First-principles data

(110) ZrNi$_4$Cd surface (space group F$\bar{4}$3m), no spin by r²SCAN → specific surface energy 2.13 J m-2
(100) YRh$_3$O$_6$ surface (space group P2$_1$2$_1$2$_1$) by r²SCAN → specific surface energy 1.53 J m-2
(001) Sc$_4$HfN$_5$ surface (space group I4/mmm) by r²SCAN → specific surface energy 1.48 J m-2
monoclinic CoSb2 (space group P21/c), (001) surface, no spin by r²SCAN → specific surface energy 0.94 J m-2
(100) trirutile Ta$_2$VO$_6$ surface by r2SCAN+rVV10 → specific surface energy 1.67 J m-2
Ca2MgPd13Si2 (space group P4/mmm), (001) surface by r²SCAN → specific surface energy 1.28 J m-2
(212) CoAlGe surface (space group Pnma), no spin by r²SCAN → specific surface energy 1.38 J m-2
Nd4Cu3Sb8 (space group P-42m), (112) surface by r²SCAN → specific surface energy 0.80 J m-2
(112) chalcopyrite BeSiSb$_2$ surface by r2SCAN+rVV10 (remark: may be polar) → specific surface energy 1.01 J m-2
(01$\bar{1}$8) Na$_2$La$_2$Cd$_4$As$_2$Se$_3$S$_2$ surface (space group R3m) by r²SCAN → specific surface energy 0.43 J m-2
(100) Sr$_3$BeO$_4$ surface (space group Pbcm) by r2SCAN+rVV10 (remark: perhaps lowered by a distortion) → specific surface energy 0.83 J m-2
Cu2Se (space group P-1), (001) surface by r²SCAN → specific surface energy 0.05 J m-2
(001) Ta$_4$Ru$_2$Rh$_7$Pt$_7$ surface (space group P4/mmm) by r²SCAN → specific surface energy 1.97 J m-2
(001) Ba$_3$Sn$_2$RuO$_9$ surface (space group P4/mmm) by r²SCAN → specific surface energy 1.09 J m-2
(130) CsCuHfSe$_2$S surface (space group Cmcm) by r²SCAN → specific surface energy 0.36 J m-2
Hg10GeTcSe4S8 (space group P1), (010) surface by r2SCAN+rVV10 (remark: perhaps lowered by a distortion) → specific surface energy 0.33 J m-2
(111) WSi surface (space group P2$_1$3) by r²SCAN → specific surface energy 2.50 J m-2
(001) Ta$_5$Zn surface (space group P4/mmm) by r²SCAN → specific surface energy 2.17 J m-2
(312) Sc$_2$ZrWOs$_4$ surface (space group P4/mmm) by r²SCAN → specific surface energy 2.88 J m-2
HfTaOs2 (space group Fm-3m), (331) surface by r2SCAN+rVV10 → specific surface energy 2.78 J m-2
(11$\bar{2}$0) Tl$_2$WO$_6$ surface (space group P321) by r²SCAN → specific surface energy 0.80 J m-2
(110) Ba$_{11}$Ca$_6$MgB$_{12}$N$_{24}$ surface (space group Cm) by r2SCAN+rVV10 (remark: may be polar) → specific surface energy 1.23 J m-2
(01$\bar{1}$2) Gd$_2$VO$_2$Se$_2$ surface (space group R$\bar{3}$m), another cut by r²SCAN (remark: may be polar) → specific surface energy 1.15 J m-2
(11$\bar{2}$0) YCuSb surface (space group P$\bar{6}$m2) by r²SCAN (remark: perhaps lowered by a distortion) → specific surface energy 1.16 J m-2